Simulation summary

crystal	space group	theory	result
ScCoZn2	Cmcm	r²SCAN	mean atomic spin moment of cobalt including its induced spin density 0.88 μ_B
FeAl2Se3S	P1	r²SCAN	mean atomic spin moment of iron including its induced spin density 4 μ_B
FeAl2B2	P4/mbm	r²SCAN	mean atomic spin moment of iron including its induced spin density 0.53 μ_B
YFeGe2	Pnma	r²SCAN	mean atomic spin moment of iron including its induced spin density 2.34 μ_B
BaLaCoO4	Cm	r²SCAN	mean atomic spin moment of cobalt including its induced spin density 2 μ_B
CuScTeO6	P42nm	r²SCAN	mean atomic spin moment of copper including its induced spin density 1.91 μ_B
Zr3FeC	Cmcm	r²SCAN	mean atomic spin moment of iron including its induced spin density 1.97 μ_B
Ra2AcRuO6	C2/m	r²SCAN	mean atomic spin moment of ruthenium including its induced spin density 2.93 μ_B